glassy Si2N2O, reaction Si-N + NH3 → Si-NH2 + H-N of one molecule with one Si-N bond, a single 1.69 Å bond taken as typical, Si under attack has 1 Si–O and 3 Si–N bonds, leaving N bridges 3 Si with angles of 90° and 156° to the attacked bond by PBE0-D3(BJ) on r2SCAN+rVV10 geometries (remark: not checked against measurements; a learned potential made the glass) -> energy of the molecule beside the bond before it reacts (relative to the free gas and the empty glass) 0.82 eV
clean Si0.5Ge0.5(001)-(2×1) surface, pseudomorphically strained to Si (−2.0% strain), reaction GeH4(g) → GeH3* + H* (dissociative adsorption) at the two atoms of one dimer (bare Si and bare Si), 2.36 nm² slab cell by r2SCAN+rVV10 (remark: one random arrangement of the alloy) -> Ge-Si distance at the transition state (a bond that the reaction forms) 2.94 Å, H-Si distance at the transition state (a bond that the reaction forms) 1.59 Å, Ge-H distance at the transition state (a bond that the reaction breaks) 1.84 Å, lower bound on the transition state's imaginary frequency 237 cm-1
non-crystalline Ga2O3, Ga atom (bonded to 4 O at 1.77 to 2.00 Å), pristine structure from quench run 4 by HSE06 on r2SCAN geometries (remark: such values missed their lab check; a learned potential made the glass) -> quadrupole coupling C_Q of ⁷¹Ga -34.2 MHz
OH-terminated amorphous SiO2 (4.1 OH nm⁻²), reaction SiMe(NMe2)3 → SiC7H21N3(H)* (in which the surface's O-H bond parts, with what it took from the surface in brackets; SiMe(NMe2)3 = tris(dimethylamino)(methyl)silane), surface cell area 1.45 nm², p = 10 Pa by transition-state theory on r2SCAN+rVV10 (remark: this method missed its lab check on sticking probabilities; one patch of a glass that a learned potential made; the adsorbed and transition states count from slightly different forms of the surface; the product can fall back, so it assumes a further step that takes 1 s; the reference surface relaxed to a lower form; the slab has a lower form) -> log10 of the net rate per site in s⁻¹, ignoring competing reactions (150 °C) -0.1, log10 of the net rate per site in s⁻¹, ignoring competing reactions (250 °C) -3.0, log10 of the net rate per site in s⁻¹, ignoring competing reactions (350 °C) -5.0, log10 of the net rate per site in s⁻¹, ignoring competing reactions (450 °C) -6.5
Mo((CH3)3CNH2)((CH3)3CN)(NH) adsorbed on Mo/N-terminated β-Mo2N(001) by rev-vdW-DF2 (remark: this method missed its lab check) -> formation energy (against Mo(s), CH4(g), NH3(g) and H2(g)) 3.00 eV
cyclo[CH2CHCHCHCHCH] adsorbed on Rh(111) precovered with 7.9 CO per nm², 1.01 nm² cell by rev-vdW-DF2 (remark: this method missed its lab check on clean surfaces) -> formation energy (against CH4(g) and H2(g)) 4.83 eV, change in adsorption energy from the clean surface (positive if weaker) 0.78 eV
gaseous TaMeCl⁺, triplet, cation of: chloro(methyl)tantalum by ωB97M-V//ωB97X-D3(BJ) (remark: the singlet is spin-contaminated, so the true gap is probably about twice this) -> electronic energy of the singlet relative to the triplet 0.12 eV
Ge, N-Si pair (N(Ge)–Si(Ge)), total magnetic moment 1 μB for q = 0 and 0 μB for q = -1 by HSE06 (remark: such values missed their lab check) -> relaxation energy (charge 0, from the geometry of charge -1) 0.32 eV, Huang Rhys factor (charge 0, from the geometry of charge -1) 22, effective phonon energy (charge 0, along the 0/-1 configuration coordinate) 15 meV, relaxation energy (charge -1, from the geometry of charge 0) 0.30 eV, Huang Rhys factor (charge -1, from the geometry of charge 0) 20, effective phonon energy (charge -1, along the 0/-1 configuration coordinate) 15 meV
H-passivated Si(100)-2×1 with each dimer atom bonded to one H, reaction Si-H* + Si(nPr)(OMe)3 → Si-OMe* + SiH(nPr)(OMe)2 (Si(nPr)(OMe)3 = trimethoxy(propyl)silane), lateral cell area: 1.18 nm² by rev-vdW-DF2//r2SCAN+rVV10 (remark: not checked against measurements) -> reaction energy (from the separated reactants to the adsorbed products) -0.13 eV, reaction energy (from the separated reactants to the separated products) 0.27 eV, desorption energy of the gaseous product 0.40 eV
gas-phase dissociative ionization e⁻ + MoCl(OMe) → MoCl + OCH3⁺ (rearranged) + 2 e⁻ by r2SCAN-D4//ωB97X-D3(BJ) (remark: not checked against measurements) -> thermochemical threshold energy at 0 K 10.90 eV
SiMe2Cl2 adsorbed on bare NiAl(110), molecular adsorption, coverage 1.08 nm⁻² by rev-vdW-DF2 (remark: the same calculation in r2SCAN+rVV10 missed its lab check; at best metastable, as a reacted form is lower in r2SCAN+rVV10) -> adsorption energy (negative if bound) -0.41 eV
Pt at an Ti site in a-TiN, site average by PBEsol on r2SCAN geometries (remark: not checked against measurements; a learned potential made the glass; some hops differ from the host atom's; sites were chosen for an easy hop of the host's atom) -> binding energy to a neighbouring Ti vacancy (positive if they attract) -0.23 eV, activation energy of the vacancy hop relative to Ti's own (barrier difference less binding) -0.78 eV
CF2 adsorbed on a free sheet of graphene, coverage 0.77 per nm², intact by r2SCAN+rVV10 -> deformation energy of the surface 0.00 eV, deformation energy of the adsorbate 0.00 eV, interaction energy of the deformed adsorbate and surface -0.21 eV, nonlocal dispersion term of the adsorption energy -0.12 eV, zero-point energy change on adsorption 0.02 eV, highest harmonic wavenumber of the adsorbate 1190 cm-1
a-InGaZnO4 obtained at a quenching rate of 270 K ps⁻¹, O atom (bonded to 3 In and 1 Ga; 2.80 Å from the defect) at an O vacancy (charge +2; the missing O was bonded to 1 In, 1 Ga and 1 Zn; nearest metals Zn at 2.1 Å, In at 2.5 Å, Ga at 3.0 Å, Ga at 3.1 Å and Ga at 3.5 Å) by r2SCAN (remark: not checked against measurements; a learned potential made the glass; without the cell's charged background, about 0.2 eV higher per unit of positive charge; with the core hole its sign may differ) -> initial-state O 1s binding-energy shift (relative to its element's mean in the defect-free film) 0.62 eV, initial-state O 1s binding-energy shift (relative to the same atom without the defect) 0.41 eV
GaN (P63mc), interstitial Mg at the threading mixed (a+c) dislocation, Burgers vector 1/3⟨11-23⟩, line along [0001], glide plane (1-100), lowest core structure found, one defect per 10.4 Å of line by HSE06 on r2SCAN geometries (remark: not checked against measurements) -> most stable charge state (at the core, Fermi level at mid-gap) 0.00 e, most stable charge state (in the bulk, Fermi level at mid-gap) 2 e, transition level above the bulk valence band (+2/0, at the core) 1.48 eV
elementary step cyclo[C(C(C)(CH3))CHCC(CH2)CHCH]* -> cyclo[C(C(C)(CH3))CCC(CH2)CHCH]* + H* on the Ru(0001) surface by harmonic transition-state theory on rev-vdW-DF2 (remark: this method missed its lab check on barriers) -> log10 of the forward rate constant in s⁻¹ (200 °C) 4.5, log10 of the forward rate constant in s⁻¹ (300 °C) 6.2, log10 of the forward rate constant in s⁻¹ (400 °C) 7.3, log10 of the backward rate constant in s⁻¹ (300 °C, per site at unit coverages) 7.5
Cl on O's site in amorphous In-Ga-Zn oxide (In:Ga:Zn = 4:2:3), mean over sites, Fermi level at the conduction band minimum, against ½Cl2 and ½O2 by HSE06 (relaxed in HSE06) (remark: a learned potential made the glass; not checked against measurements) -> formation energy (charge +1) 1.76 eV
shorted capacitor of polar (Pca21) Hf0.5Zr0.5O2 (001) on Ti-ended TiN(111) and under W(110), 8 cation planes thick, ordered alloy, rock-salt TiN and bcc W strained to fit the film, abrupt single-domain model, polarization counted from cubic fluorite, polarized toward the top interface, planes counted from the interface that the polarization points away from by r2SCAN+rVV10 (remark: not checked against measurements) -> density of states at the Fermi level in cation plane 1 0.19 per eV per cation, density of states at the Fermi level in cation plane 2 0.0077 per eV per cation, density of states at the Fermi level in cation plane 3 0.00080 per eV per cation, density of states at the Fermi level in cation plane 4 6.6e-05 per eV per cation, density of states at the Fermi level in cation plane 5 5.2e-05 per eV per cation, density of states at the Fermi level in cation plane 6 0.00059 per eV per cation
the reaction AlH3Cl* + TiCl3* → TiHCl3* + AlH2Cl* on Al-terminated γ-TiAl(110) by r2SCAN+rVV10//rev-vdW-DF2 (remark: the same calculation in rev-vdW-DF2 missed its lab check; a bond is so stretched that an adsorbate may be little more than its pieces; the energy of spin polarization is rev-vdW-DF2's; the slab's lower magnetic state isn't used) -> activation barrier from the separately adsorbed reactants 0.08 eV
perovskite-type KNbO3, (001) epitaxial film at a biaxial misfit strain of -2%, P4mm phase, pseudocubic axes chosen so that a ≤ b by LDA (remark: the same calculation in PBEsol on the r2SCAN+rVV10 structure missed its lab check) -> optical permittivity along a 5.96, optical permittivity along b 5.96, optical permittivity along c 4.98
gaseous Pt(CO)2, name: dicarbonylplatinum by ωB97M-V//ωB97X-D3(BJ) (remark: not checked against measurements) -> vertical ionization energy 8.68 eV, vertical electron affinity 0.67 eV, adiabatic electron affinity 0.83 eV, anion vertical detachment energy 0.98 eV
ScHCl (R-3m), geometry optimized at the r²SCAN level by LAK (remark: without dispersion, so weakly bound layers or chains may lie too far apart) -> ballistic conductance per area (across the (0001) plane) 0.00711 ×10¹⁵ S/m², ballistic conductance per area (across the (10-10) plane) 0.115 ×10¹⁵ S/m², ballistic conductance per area (across the (11-20) plane) 0.115 ×10¹⁵ S/m², ballistic conductance per area (across the (10-11) plane) 0.114 ×10¹⁵ S/m²
asymmetric 21.8° grain boundary (1 -5 3)/(1 -17 5) (Σ21) in L12 Al3Sc by RPBE (remark: not checked against measurements) -> grain boundary energy 0.93 J/m²
vanadium-doped 2H-WS2 (P63/mmc) at a doping level of 3.7×10²⁰ atoms/cm³ (2% W-site substitution), layered bulk, neutral dopants in a periodic supercell, undoped r2SCAN+rVV10 lattice parameters, without SOC by LAK on r2SCAN+rVV10 geometries (remark: the same calculation in HSE06 missed its lab check) -> computed change in the band gap on doping (between the host-like band edges) -0.035 eV